At the r2SCAN level, Ir3 La6 Pt1 (R3) shows a density ρ of 9.85 g/cm^3, an E_compound − E_competing phases of 19 meV atom⁻¹, a cohesive energy (E_coh) of 5.88 eV/atom and a DOS at the Fermi level of 0.84 per eV per atom.
According to r2SCAN, PdRhO2 (R-3m) has a density ρ of 8.32 g/cm^3, an E_compound − E_competing phases of -19 meV atom⁻¹, a cohesive energy (E_coh) of 4.53 eV/atom and a DOS at the Fermi level of 0.15 per eV per atom.
According to r²SCAN+rVV10, β-rubidium oxalate has a density ρ of 3.45 g/cm^3, an E_compound − E_competing phases of 29 meV atom⁻¹ and a cohesive energy (E_coh) of 5.27 eV/atom.
According to r²SCAN+rVV10, Ca3 Pb1 Se4 (R-3m) has a density ρ of 5.01 g/cm^3, an E_compound − E_competing phases of 13 meV atom⁻¹ and a cohesive energy (E_coh) of 4.48 eV/atom.
At the r²SCAN+rVV10 level, Bi1 Rb1 S2 (R-3m) shows a density ρ of 5.26 g/cm^3, an E_compound − E_competing phases of -54 meV atom⁻¹ and a cohesive energy (E_coh) of 3.30 eV/atom.
At the r2SCAN level, palmierite-type Ba3Nb2O8 (R-3m) shows a density ρ of 5.32 g/cm^3, an E_compound − E_competing phases of 24 meV atom⁻¹ and a cohesive energy (E_coh) of 6.37 eV/atom.
According to r²SCAN+rVV10, NaAsF6 (Fm-3m) has a density ρ of 2.80 g/cm^3, an E_compound − E_competing phases of 22 meV atom⁻¹ and a cohesive energy (E_coh) of 3.78 eV/atom.
At the r2SCAN level, Hg3BeTe4 (I-42m) shows a density ρ of 7.35 g/cm^3, an E_compound − E_competing phases of 18 meV atom⁻¹ and a cohesive energy (E_coh) of 2.03 eV/atom.
At the r2SCAN level, PdAl4Si (R-3m) shows a density ρ of 3.84 g/cm^3, an E_compound − E_competing phases of 28 meV atom⁻¹, a cohesive energy (E_coh) of 4.16 eV/atom and a DOS at the Fermi level of 0.30 per eV per atom.
According to r2SCAN, O12 Os1 Sc6 (R-3) has a density ρ of 5.04 g/cm^3, an E_compound − E_competing phases of 0 meV atom⁻¹ and a cohesive energy (E_coh) of 6.76 eV/atom.
At the r²SCAN+rVV10 level, orthorhombic BiSbSe3 (Pnma) shows a density ρ of 6.73 g/cm^3, an E_compound − E_competing phases of 5 meV atom⁻¹ and a cohesive energy (E_coh) of 3.05 eV/atom.
According to r²SCAN+rVV10, half-Heusler TiRhSb (no spin) has a density ρ of 8.03 g/cm^3 and a cohesive energy (E_coh) of 5.45 eV/atom.
At the r2SCAN level, Ir5 Ru3 (I-4m2) shows a density ρ of 18.84 g/cm^3, an E_compound − E_competing phases of 9 meV atom⁻¹, a cohesive energy (E_coh) of 6.83 eV/atom and a DOS at the Fermi level of 0.88 per eV per atom.
According to PBEsol, La2 S5 Sn1 (Pbam) has a density ρ of 5.30 g/cm^3, an E_compound − E_competing phases of -27 meV atom⁻¹ and a DOS at the Fermi level of 0.02 per eV per atom.
At the r²SCAN+U level, Al2WO6 (P-31m) shows a density ρ of 6.62 g/cm^3 and an E_compound − E_competing phases of 27 meV atom⁻¹.
At the r²SCAN+rVV10 level, Bi8 Ge7 Pd1 Se20 (Cm) shows a density ρ of 6.92 g/cm^3, an E_compound − E_competing phases of 75 meV atom⁻¹ and a cohesive energy (E_coh) of 3.28 eV/atom.
According to r²SCAN+rVV10, Cd1 Se4 Zn3 (I-42m) has a density ρ of 5.45 g/cm^3, an E_compound − E_competing phases of 7 meV atom⁻¹ and a cohesive energy (E_coh) of 2.94 eV/atom.
At the r²SCAN+rVV10 level, Cu3PSe4 (Pmn21) shows a density ρ of 5.55 g/cm^3, an E_compound − E_competing phases of -20 meV atom⁻¹ and a cohesive energy (E_coh) of 3.54 eV/atom.
At the rev-vdW-DF2 level, Pd1 Te4 (C2/m) shows a density ρ of 6.75 g/cm^3, an E_compound − E_competing phases of 139 meV atom⁻¹ and a DOS at the Fermi level of 0.62 per eV per atom.
At the r²SCAN+rVV10 level, Ge2 N6 Sr5 (C2/c) shows a density ρ of 4.94 g/cm^3, an E_compound − E_competing phases of -25 meV atom⁻¹ and a cohesive energy (E_coh) of 4.46 eV/atom.
According to LDA, Mg3Rh3Ga (I4mm) has a density ρ of 7.30 g/cm^3 and a DOS at the Fermi level of 0.27 per eV per atom.
At the r2SCAN level, Ga1 Rh3 Sc2 (P-3m1) shows a density ρ of 8.44 g/cm^3, an E_compound − E_competing phases of 15 meV atom⁻¹, a cohesive energy (E_coh) of 5.57 eV/atom and a DOS at the Fermi level of 0.15 per eV per atom.
At the r2SCAN level, B1 N1 Ti2 (Cmcm) shows a density ρ of 4.96 g/cm^3, an E_compound − E_competing phases of 19 meV atom⁻¹, a cohesive energy (E_coh) of 6.53 eV/atom and a DOS at the Fermi level of 0.34 per eV per atom.
According to r2SCAN, Al24VB7N32 (P1) has a density ρ of 3.27 g/cm^3, an E_compound − E_competing phases of 218 meV atom⁻¹ and a cohesive energy (E_coh) of 5.84 eV/atom.
At the r²SCAN+rVV10 level, Hf3 O8 Si1 (C2) (no spin) shows a density ρ of 9.13 g/cm^3 and a cohesive energy (E_coh) of 7.61 eV/atom.
At the r2SCAN level, Hf6CO (P-31c) shows a density ρ of 12.94 g/cm^3, an E_compound − E_competing phases of 43 meV atom⁻¹, a cohesive energy (E_coh) of 7.13 eV/atom and a DOS at the Fermi level of 0.23 per eV per atom.
According to r2SCAN, Os1 Si3 Tb3 (C2/m) has a density ρ of 8.73 g/cm^3, an E_compound − E_competing phases of 0 meV atom⁻¹ and a DOS at the Fermi level of 0.42 per eV per atom.
At the r2SCAN level, Bi1 Sc3 Te2 (R-3m) shows a density ρ of 6.32 g/cm^3, an E_compound − E_competing phases of 6 meV atom⁻¹, a cohesive energy (E_coh) of 4.33 eV/atom and a DOS at the Fermi level of 0.45 per eV per atom.
At the r2SCAN level, Fe13 Mn3 (Amm2) shows a density ρ of 7.65 g/cm^3, an E_compound − E_competing phases of 76 meV atom⁻¹, a cohesive energy (E_coh) of 4.32 eV/atom and a DOS at the Fermi level of 0.73 per eV per atom.
According to r2SCAN, Sc3InN2 (P63/mmc) has a density ρ of 5.08 g/cm^3, an E_compound − E_competing phases of 6 meV atom⁻¹, a cohesive energy (E_coh) of 5.65 eV/atom and a DOS at the Fermi level of 0.34 per eV per atom.
At the r²SCAN+rVV10 level, indium metaphosphate (InP3O9) (Cc) shows a density ρ of 3.47 g/cm^3, an E_compound − E_competing phases of -63 meV atom⁻¹ and a cohesive energy (E_coh) of 5.27 eV/atom. Experimentally, it has a density of 3.41 g/cm³ (monoclinic, experimental density).
At the r2SCAN level, titanium(III) oxyfluoride (TiOF) (P4/mmm) shows a density ρ of 4.29 g/cm^3, an E_compound − E_competing phases of 0 meV atom⁻¹, a cohesive energy (E_coh) of 6.18 eV/atom and a DOS at the Fermi level of 0.38 per eV per atom. As measured, TiOF (rutile, P42/mnm) has a density of 4.22 g/cm³ (X-ray density, X-ray cell).